Crystal, System, Method, Remark, Molecular adsorption energy (negative if bound) [eV]
Ru(0001) (clean surface), "bis(cyclopentadienyl)dimethylhafnium adsorbed on a full inhibitor layer of aniline (bound by aniline → C6H6N* + ½ H2; 1.9 per nm²), less one molecule per cell,, 1.57 nm² cell", optB88-vdW//r²SCAN+rVV10, not checked against measurements, -1.26
amorphous HfO2 with a surface F density of 6.7 nm⁻², "tricarbonyl(trimethylenemethane)ruthenium adsorbed on a full inhibitor layer of aniline (bound by aniline → aniline*; 3.3 per nm²), 1.19 nm² cell", HSE06-D3(BJ)//r²SCAN+rVV10, not checked against measurements; one patch of a glass that a learned potential made; the slab has a lower form, -0.62
amorphous SiO2 with 4.1 OH per nm², "bis(ethylcyclopentadienyl)ruthenium adsorbed on a full inhibitor layer of octylphosphonic acid (bound by OctPO3H2 + OH* → PC8H18O3* + H2O; 4.1 per nm²), less one molecule per cell,, 1.45 nm² cell", HSE06-D3(BJ)//r²SCAN+rVV10, not checked against measurements; one patch of a glass that a learned potential made; the reference layer relaxed to a lower form; the slab has a lower form, -0.72
bare W(110), "tris(cyclopentadienyl)lanthanum adsorbed on a full inhibitor layer of (dimethylamino)trimethylsilane (bound by SiMe3(NMe2) → SiC5H14N* + ½ H2; 2.0 per nm²), less one molecule per cell,, 1.48 nm² cell", r²SCAN+rVV10, not checked against measurements, -2.57
pristine (100) surface of TiN, "MoCl5 adsorbed on a full inhibitor layer of ethanethiol (bound by EtSH → C2H5S* + ½ H2; 5.0 per nm²), 1.78 nm² cell", rev-vdW-DF2//r²SCAN+rVV10, "not checked against measurements; its electronic state is in doubt; the adsorbed precursor is ionized, so this holds only at about one per cell", -0.77
amorphous Si3N4 bearing 4.3 fluorine atoms and 4.3 NH groups per square nanometer, "(1-ethyl-1,4-cyclohexadiene)(ethylbenzene)ruthenium adsorbed, 1.16 nm² cell", optB88-vdW//r²SCAN+rVV10, not checked against measurements; crowded by its periodic images; one patch of a glass that a learned potential made; the slab has a lower form, -1.22
Cu(111) (clean surface), "bis(hexafluoroacetylacetonato)copper adsorbed on a full inhibitor layer of aniline (bound by aniline → C6H6N* + ½ H2; 5.4 per nm²), 1.48 nm² cell", optB88-vdW//r²SCAN+rVV10, not checked against measurements; crowded by its periodic images, -1.43
bare Ir(111), "MoO2Cl2 adsorbed on a full inhibitor layer of (dimethylamino)trimethylsilane (bound by SiMe3(NMe2) → SiC5H14N* + ½ H2; 1.9 per nm²), less one molecule per cell,, 1.59 nm² cell", optB88-vdW//r²SCAN+rVV10, not checked against measurements, -2.07
Mo(110) (clean surface), "Mo(CO)6 adsorbed on a full inhibitor layer of diethyl sulfide (bound by Et2S → C2H5S* + C2H5*; 2.6 per nm²), less one molecule per cell,, 1.54 nm² cell", r²SCAN+rVV10, "not checked against measurements; the adsorbed molecule has taken so much charge that it has all but reacted; the inhibitors move aside, over an unknown barrier; the reference layer relaxed to a lower form", -4.14
"hydroxylated rutile SnO2(110), with 4.7 terminal OH and 4.7 bridging OH per nm²", "tetrakis(dimethylamido)hafnium adsorbed, 1.29 nm² cell", HSE06-D3(BJ)//r²SCAN+rVV10, "not checked against measurements; a lower, reacted state exists; an electron probably moves on adsorption; its electronic state is in doubt; sensitive to the slab's thickness", -0.91
"disordered RuO2/Ru(0001) with 3.8 OH nm⁻², a stand-in for ruthenium's native oxide", "H2 adsorbed on a full inhibitor layer of butanethiol (bound by BuSH + OH* → C4H9S* + H2O; 3.8 per nm²), 1.57 nm² cell", optB88-vdW//r²SCAN+rVV10, r2SCAN+rVV10 missed its lab check on layers' densities and losses; a structure isn't fully relaxed; its electronic state is in doubt; one patch of a glass that a learned potential made, -0.23
non-crystalline Ta2O5 with 4.7 OH groups per square nanometre and Mo(=NtBu)2(NMe2) grafted onto O by dimethylamine elimination between Mo(=NtBu)2(NMe2)2 and a surface O-H group, "H2 adsorbed, 1.27 nm² cell", rev-vdW-DF2//r²SCAN+rVV10, not checked against measurements; one patch of a glass that a learned potential made; the reference surface relaxed to a lower form; the slab has a lower form, -0.05
pristine (110) surface of NiAl, "bis(ethylcyclopentadienyl)ruthenium adsorbed on a full inhibitor layer of butanethiol (bound by BuSH → C4H9S* + ½ H2; 6.5 per nm²), 0.92 nm² cell", r²SCAN+rVV10, not checked against measurements; crowded by its periodic images, -0.64
Rh(111) (clean surface), "bis(ethylcyclopentadienyl)ruthenium adsorbed on a full inhibitor layer of aniline (bound by aniline → C6H6N* + ½ H2; 3.0 per nm²), less one molecule per cell,, 0.99 nm² cell", optB88-vdW//r²SCAN+rVV10, not checked against measurements; its electronic state is in doubt; r2SCAN+rVV10's magnetism here may be an artefact, -1.23
"Si0.5Ge0.5(100)-(2×1), with one H on each dimer atom", "bis(cyclopentadienyl)ruthenium adsorbed, 1.22 nm² cell", HSE06-D3(BJ)//r²SCAN+rVV10, not checked against measurements; one random arrangement of the alloy, -0.70
"amorphous MoO3 with 4.1 OH per nm² (a model of molybdenum's native oxide), carrying the product of O-H* + Ru(acac)3 → O-Ru(acac)2* + Hacac", "H2 adsorbed, 1.46 nm² cell", r²SCAN+rVV10, not checked against measurements; one patch of a glass that a learned potential made; the precursor's own reaction is doubtful, -0.07
amorphous Al2O3 with a surface F density of 7.2 nm⁻², "methoxo(methyl)bis(methylcyclopentadienyl)hafnium adsorbed, 2.22 nm² cell", HSE06-D3(BJ)//r²SCAN+rVV10, not checked against measurements; one patch of a glass that a learned potential made; the slab has a lower form, -2.33
wurtzite ZnO(0001) surface hydroxylated with 5.6 OH/nm² at bridging sites, "HfCl4 adsorbed on a full inhibitor layer of butanethiol (bound by BuSH + OH* → C4H9S* + H2O; 5.5 per nm²), 1.44 nm² cell", optB88-vdW//r²SCAN+rVV10, not checked against measurements; the polar slab has an unscreened field, -0.45
clean distorted cubic-phase TaN(100), "HfCl4 adsorbed on a full inhibitor layer of acetic acid (bound by AcOH → C2H3O2* + ½ H2; 5.2 per nm²), less one molecule per cell,, 1.54 nm² cell", optB88-vdW//r²SCAN+rVV10, not checked against measurements; its electronic state is in doubt; the ideal slab's distortion is peculiar to this cell, -2.89
"Si(100)-(2×1), with one Cl on each dimer atom", "(cyclopentadienyl)tris(dimethylamido)hafnium adsorbed, 1.18 nm² cell", HSE06-D3(BJ)//r²SCAN+rVV10, not checked against measurements; an electron probably moves on adsorption, -0.67
hydroxylated monoclinic ZrO2(-111) with 4.5 bridging OH nm⁻², "MoO2Cl2 adsorbed on a full inhibitor layer of butanethiol (bound by BuSH + OH* → C4H9S* + H2O; 3.0 per nm²), 1.33 nm² cell", optB88-vdW//r²SCAN+rVV10, not checked against measurements, -2.03
"W native oxide, modeled as a-WO3 with 4.1 OH/nm²", "MoCl5 adsorbed on a full inhibitor layer of acetic acid (bound by AcOH + OH* → C2H3O2* + H2O; 3.4 per nm²), 1.46 nm² cell", HSE06-D3(BJ)//r²SCAN+rVV10, not checked against measurements; one patch of a glass that a learned potential made, -1.31